* wurtzite AlN (space group P6_3mc), Zr_Al defect, charge 0, spin 1/2, about Cs symmetry, nucleus: Al with 4 N at 1.87 to 1.92 Å, 2.95 Å from the atom with the most spin, mean of 2 alike: HSE06 e²qQ/h of ²⁷Al -4.08 MHz, asymmetry parameter of the electric-field-gradient (EFG) tensor 0.56, integrated spin magnetization in the atom's Voronoi volume 0.019 electrons, p contribution to the site's PAW-sphere spin magnetisation 0.001 electrons, d-orbital spin population in the atom's PAW sphere 0.003 electrons
* α-Al2O3 (space group R-3c), C_O-Hf_Al complex, charge 0, spin 1/2, about C1 symmetry, nucleus: Al with 5 O at 1.83 to 2.09 Å and 1 C at 1.94 Å, 1.94 Å from the atom with the most spin: PBEsol on HSE06 geometries e²qQ/h of ²⁷Al -11.7 MHz, integrated spin magnetization in the atom's Voronoi volume 0.011 electrons